Simulation summary

* Bi3InO6 (space group Ia-3): hybrid DFT (HSE06) calculated E<sub>g</sub> 3.4 eV
* CoNiSi4 (space group R-3m), dilute P solute: DFT (r2SCAN) ΔH<sub>sol</sub>(P) 0.05 eV, solution energy of P at the solubility limit 0.52 eV, relaxation volume of the P solute -0.7 Å3
* zirconium orthogermanate (ZrGeO<sub>4</sub>) (space group I4<sub>1</sub>/a), (103) surface plane: r2SCAN+rVV10 surface energy σ 1.8 J/m2
* WTeSe (space group C2/m): r2SCAN+rVV10 elastic shear modulus 25 GPa, Young's modulus E 63 GPa
* ScAuGe (space group P6<sub>3</sub>mc), (11-23) surface plane: DFT-PBEsol surface energy σ 1.4 J/m2
* Pd<sub>3</sub>Sn<sub>2</sub>P (space group Cmc2<sub>1</sub>): DFT (r2SCAN) elastic shear modulus 41 GPa, Young's modulus E 111 GPa
* Ni<sub>5</sub>SiP (space group P6<sub>3</sub>cm): DFT (r2SCAN) average volume per atom 11 Å^3/atom
* NiZr(BO<sub>3</sub>)<sub>2</sub> (space group R-3): r2SCAN+U E<sub>form</sub> -2.7 eV per atom